First-principles data

- BiSbSn2O7 in Imma, orthorhombic: LAK hole effective mass (harmonic mean over directions) 2.210 m₀
- Y2TaNbO8 in Immm, orthorhombic: DFT-PBE hole effective mass (harmonic mean over directions) 2.390 m₀
- ScInN2 in Pmmn: DFT (LDA) hole effective mass (harmonic mean over directions) 0.571 m₀
- KTlTiF6 in P3m1, trigonal: DFT-PBE hole effective mass (harmonic mean over directions) 2.043 m₀, maximum zone-centre vibrational frequency of the computational cell 566.2 cm-1, energy of mixing ΔE_mix (reference states: K2TiF6 and Tl2TiF6, both in space group P-3m1) 3.828 meV per atom, polycrystalline shear modulus in the Voigt-Reuss-Hill approximation 7.50 GPa, Hill-averaged Young's modulus 20.47 GPa, Poisson's ratio (Voigt–Reuss–Hill average) 0.365
- Cd3Hg2S4Se in R3m, rhombohedral: DFT-r2SCAN hole effective mass (harmonic mean over directions) 0.178 m₀
- Y3ScHfZrO10 in Cm, monoclinic: DFT-PBE hole effective mass (harmonic mean over directions) 1.771 m₀, energy of mixing ΔE_mix (reference states: Y4HfZrO10 and Sc4HfZrO10, both in space group Amm2) 13.69 meV per atom
- SnSSe in P3m1, trigonal: DFT (LDA) hole effective mass (harmonic mean over directions) 0.646 m₀
- AlScO3 in C2/m: DFT-PBE (remark: doubtful) hole effective mass (harmonic mean over directions) 2.274 m₀
- Mg2AsI in R3m: DFT-PBEsol (remark: doubtful) hole effective mass (harmonic mean over directions) 0.314 m₀
- Na2Se2S in Cmc21: vdW-DF-cx hole effective mass (harmonic mean over directions) 0.399 m₀, energy of mixing ΔE_mix (reference states: Na2S3 and Na2Se3, both in space group Cmc21) 34.19 meV per atom
- 2H-MoTe2, nanosheet, thickness of 3 layers: LDA (VWN) (remark: doubtful) hole effective mass (harmonic mean over directions) 1.932 m₀
- Cd2HgS2Se in Cm, monoclinic: DFT-PBE hole effective mass (harmonic mean over directions) 0.163 m₀
- LaB2O4Br in P-1, triclinic: DFT-r2SCAN hole effective mass (harmonic mean over directions) 1.567 m₀
- In2GaAl3Sb2As4 in Cm, monoclinic: DFT-r2SCAN hole effective mass (harmonic mean over directions) 0.148 m₀, energy of mixing ΔE_mix (reference states: In2GaAl3Sb6 and In2GaAl3As6, both in space group Cm) 13.21 meV per atom
- In3Al2N5 in Cm: r2SCAN+rVV10 (remark: doubtful) hole effective mass (harmonic mean over directions) 0.932 m₀
- AgBiCrMoO8 in I-4: DFT-PBEsol (remark: doubtful) hole effective mass (harmonic mean over directions) 5.186 m₀
- CdCl2 in P-4m2, tetragonal, nanosheet, thickness of 5 layers: r2SCAN+rVV10 hole effective mass (harmonic mean over directions) 1.095 m₀
- Li12Cl9IBr2 in C2/m, monoclinic: DFT (LDA) hole effective mass (harmonic mean over directions) 0.700 m₀, energy of mixing ΔE_mix (reference states: Li4Cl3Br and Li4Cl3I, both in space group R-3m) 1.929 meV per atom
- SnSi2O6 in C222, orthorhombic: DFT-PBEsol (remark: doubtful) hole effective mass (harmonic mean over directions) 1.918 m₀
- Ba2WTeO8 in I-4, tetragonal: TPSS (remark: doubtful) hole effective mass (harmonic mean over directions) 4.275 m₀
- Hf2ZrS6 in C2/m: DFT-PBE hole effective mass (harmonic mean over directions) 0.652 m₀
- YSc2N3 in Immm, orthorhombic: DFT-r2SCAN hole effective mass (harmonic mean over directions) 0.367 m₀, polycrystalline shear modulus in the Voigt-Reuss-Hill approximation 146.7 GPa, Hill-averaged Young's modulus 351.5 GPa
- Tl4O3 in P2_1/m, monoclinic, nanosheet, 1 layer thick: DFT (LDA) (remark: doubtful) hole effective mass (harmonic mean over directions) 0.385 m₀
- LiZnP in F-43m: RPBE hole effective mass (harmonic mean over directions) 0.223 m₀
- ZrSeS2 in Pm: r2SCAN+rVV10 hole effective mass (harmonic mean over directions) 0.608 m₀
- MgZn3Si4N8 in P1, triclinic: DFT-PBEsol hole effective mass (harmonic mean over directions) 1.149 m₀, energy of mixing ΔE_mix (reference states: MgSiN2 and ZnSiN2, both in space group Pna21) -0.778 meV per atom
- Sr4Al3GaSi4H4 in P3m1, trigonal: DFT-r2SCAN hole effective mass (harmonic mean over directions) 0.944 m₀, energy of mixing ΔE_mix (reference states: SrAlSiH and SrGaSiH, both in space group P3m1) 1.473 meV per atom
- Mg2SiSe6S in R3, rhombohedral: PBE+D3(BJ) (remark: doubtful) hole effective mass (harmonic mean over directions) 1.023 m₀
- Sn3ZnO4, nanosheet: DFT-r2SCAN hole effective mass (harmonic mean over directions) 4.809 m₀
- BiSbSeTe2 in C2/m, sheet, 2 layers: PBE+D3(BJ) hole effective mass (harmonic mean over directions) 0.257 m₀
- In2Al3P2As3 in R3m, rhombohedral: PBE+D3(BJ) hole effective mass (harmonic mean over directions) 0.249 m₀
- RbNaF2 in P4/mmm, tetragonal: LAK (remark: doubtful) hole effective mass (harmonic mean over directions) 1.986 m₀